Calculations on Hf(NEtMe)4 adsorbed on bare In0.5Ga0.5As(110) (molecular adsorption, coverage 0.51 nm⁻²) with ωB97M-V//r²SCAN+rVV10 (remark: the same calculation in r2SCAN+rVV10 missed its lab check; the alloy is an ordered stand-in) yield an adsorption energy (negative if bound) of -2.08 eV.
Calculations on Si2Cl6 adsorbed on Si-terminated Mo3Si(110) precovered with 14.8 F per nm² (in-plane cell area 1.35 nm²) with optB88-vdW//rev-vdW-DF2 (remark: the same calculation in rev-vdW-DF2 missed its lab check on clean surfaces; the surface itself rearranges; the layer rearranges into a lower form than its reference; may include a further rebuilding of the surface) yield an adsorption energy E_ads (negative = bound) of -0.62 eV.
Calculations on HCHO adsorbed on Mo(110) with an F precoverage of 10.7 nm⁻² (in-plane cell area 1.12 nm²) with rev-vdW-DF2 (remark: this method missed its lab check on clean surfaces; the layer rearranges into a higher form than its reference, and a lower one may exist; the layer has a lower arrangement that the search missed) yield an adsorption energy E_ads (negative = bound) of -2.07 eV and a ΔΔE_ads vs. clean surface (positive = weaker binding) of 0.32 eV.
Calculations on Al(CH3CH(CH2)CH3)2Cl adsorbed on Al/Ru-terminated RuAl(110) with rev-vdW-DF2 (remark: this method missed its lab check) yield an adsorption energy E_ads (negative = bound) of -2.61 eV and a formation energy referenced to solid Al and gas-phase CH4, HCl and H2 of 1.40 eV.
Calculations on RhCl(PF3)2 adsorbed on Rh(211) precovered with 7.3 CO per nm² (1.78 nm² cell) with r²SCAN+rVV10//rev-vdW-DF2 (remark: the same calculation in rev-vdW-DF2 missed its lab check on clean surfaces; it may split as it lands; the slab's lower magnetic state isn't used) yield an adsorption energy E_ads (negative = bound) of -3.79 eV.
With optB88-vdW//rev-vdW-DF2, we obtain for adsorbed HCHO on Ru(0001) bearing 1.3 preadsorbed 2,3-dimethylbutadiene (dmbd) molecules per nm² (1.59 nm² cell, dmbd: 2,3-dimethylbutadiene) (remark: the same calculation in rev-vdW-DF2 missed its lab check on clean surfaces) an adsorption energy E_ads (negative = bound) of -1.46 eV.
With RPBE-D3//r²SCAN+rVV10, we obtain for adsorbed CO on β-Si3N4(10-10) with surface densities of 4.5 nm⁻² NH2 and 4.5 nm⁻² NH (molecular adsorption, coverage 0.76 nm⁻²) (remark: not checked against measurements) an adsorption energy (negative if bound) of -0.22 eV.
With RPBE//rev-vdW-DF2, we obtain for AlH2(iPr-amd) adsorbed on Al/Cu-terminated θ-CuAl2(101) (iPr-amd: N,N'-diisopropylacetamidinate) (remark: the same calculation in rev-vdW-DF2 missed its lab check) an adsorption energy E_ads (negative = bound) of 0.25 eV and a formation energy referenced to solid Al and gas-phase CH4, NH3 and H2 of 8.19 eV.
Calculations on Hf(NMe2)4 adsorbed on GaN(10-10), with one F on each top Ga and one H on each top N (coverage 1.01 per nm², intact) with HSE06-D3//r²SCAN+rVV10 (remark: not checked against measurements; at best metastable, as a reacted form is lower in r2SCAN+rVV10) yield an adsorption energy (negative if bound) of -1.63 eV.
Calculations on atomic Br adsorbed on Al-terminated Al3Ta(110) precovered with 7.2 Br per nm² (1.4 nm² cell) with rev-vdW-DF2 (remark: this method missed its lab check on clean surfaces; the surface itself rearranges; the layer rearranges into a lower form than its reference; the layer has a lower arrangement that the search missed; may include a further rebuilding of the surface) yield an adsorption energy E_ads (negative = bound) of -2.96 eV.
With rev-vdW-DF2//r²SCAN+rVV10, we obtain for dicobalt hexacarbonyl tert-butylacetylene adsorbed on hydroxylated bixbyite In2O3(111), with 3.4 bridging OH per nm² (molecular adsorption, coverage 0.56 nm⁻²) (remark: not checked against measurements; a bond of the surface opens) an adsorption energy (negative if bound) of -0.77 eV.
With HSE06-D3//r²SCAN+rVV10, we obtain for Cl2 adsorbed on Si0.5Ge0.5(100) with OH on the Si and H on the Ge of each dimer, on alternate sides of the row (molecular adsorption, coverage 0.82 nm⁻²) (remark: not checked against measurements; one random arrangement of the alloy; at best metastable, as a reacted form is lower in r2SCAN+rVV10) an adsorption energy (negative if bound) of -0.37 eV.
Calculations on Ni(dmap)2 adsorbed on Ni/Si-terminated NiSi(111) precovered with 3.9 CH3 per nm² (1.54 nm² cell, dmap: 1-dimethylamino-2-propoxide) with optB88-vdW//rev-vdW-DF2 (remark: the same calculation in rev-vdW-DF2 missed its lab check on clean surfaces; a bond is so stretched that an adsorbate may be little more than its pieces) yield an adsorption energy E_ads (negative = bound) of -2.86 eV.
Calculations on adsorbed MoCl5 on a fluorinated wz-ZnO (10-10) surface carrying 11.9 F atoms per nm² (molecular adsorption, coverage 0.75 nm⁻²) with rev-vdW-DF2//r²SCAN+rVV10 (remark: not checked against measurements; partly dissociated, with a bond stretched by over 18%; the surface is metastable, as it has a lower form; at best metastable, as a reacted form is lower in r2SCAN+rVV10; a bond of the surface opens) yield an adsorption energy (negative if bound) of -1.63 eV.
Calculations on SiF4 adsorbate on RuSi(110) in the CsCl structure, terminated by both Ru and Si, carrying 12.3 preadsorbed F per nm² (in-plane cell area 0.97 nm²) with rev-vdW-DF2 (remark: this method missed its lab check on clean surfaces; the surface itself rearranges; the layer rearranges into a lower form than its reference; an adsorbed state may be short-lived; the layer has a lower arrangement that the search missed; may include a further rebuilding of the surface) yield an adsorption energy E_ads (negative = bound) of -0.36 eV and a ΔΔE_ads vs. clean surface (positive = weaker binding) of -0.16 eV.
With RPBE-D3//r²SCAN+rVV10, we obtain for SiCl2/Si(111):H, with each top-layer Si bonded to a single H (molecular adsorption, coverage 0.87 nm⁻²) (remark: not checked against measurements) an adsorption energy (negative if bound) of -0.40 eV.
With r²SCAN+rVV10//rev-vdW-DF2, we obtain for SiH3CH3(ads) on (Co,Si)-terminated CoSi(100) with Cl preadsorbed at 8.5 nm⁻² (in-plane cell area 1.17 nm²) (remark: the same calculation in rev-vdW-DF2 missed its lab check on clean surfaces; the surface itself rearranges; the slab's lower magnetic state isn't used) an adsorption energy E_ads (negative = bound) of -0.28 eV.
With RPBE//rev-vdW-DF2, we obtain for CH2NH adsorbed on Al-terminated Ni2Al3(10-11) (remark: the same calculation in rev-vdW-DF2 missed its lab check) an adsorption energy E_ads (negative = bound) of -2.03 eV and an E_f [CH4(g)/NH3(g)/H2(g) reference] of 0.43 eV.
Calculations on atomic N adsorbed on fluorinated α-Al2O3(0001), with 5.1 terminal F and 5.1 bridging F per nm² (coverage 0.73 per nm²) with r²SCAN+rVV10 (remark: not checked against measurements; a bond of the surface opens) yield an adsorption energy (negative if bound) of -0.15 eV and an E_ad referenced to 0.5 N2 of 4.64 eV.
With r²SCAN+rVV10, we obtain for O2 adsorbed on bare NiO(100) (coverage 0.73 per nm², intact) (remark: not checked against measurements; no Hubbard U) an adsorption energy (negative if bound) of -0.51 eV.
Calculations on pyridine adsorbed on hydroxylated tetragonal SrTiO3(001), SrO-ended, with 3.3 OH that bridge two Sr and 3.3 lattice OH per nm² (molecular adsorption, coverage 0.83 nm⁻²) with ωB97M-V//r²SCAN+rVV10 (remark: not checked against measurements; the real surface's reconstruction is left out; the surface is metastable, as it has a lower form) yield an adsorption energy (negative if bound) of -0.84 eV.
Calculations on Ir(EtCp)(cod) adsorbed on Ir(211) precovered with 7.7 O per nm² (1.82 nm² cell, cod: 1,5-cyclooctadiene) with rev-vdW-DF2 (remark: this method missed its lab check on clean surfaces) yield an adsorption energy E_ads (negative = bound) of -2.33 eV.
With r²SCAN+rVV10, we obtain for InMe3 adsorbed on AlN(10-10), with one NH2 on each top Al and one H on each top N (coverage 1.08 per nm², intact) (remark: not checked against measurements) an adsorption energy (negative if bound) of -1.07 eV.
Calculations on HCl adsorbed on Ni-terminated δ-Ni2Si(100) (axes b < a < c) precovered with 5.7 Cl per nm² (1.05 nm² cell) with optB88-vdW//rev-vdW-DF2 (remark: the same calculation in rev-vdW-DF2 missed its lab check on clean surfaces; an adsorbed state may be short-lived) yield an adsorption energy E_ads (negative = bound) of -0.77 eV.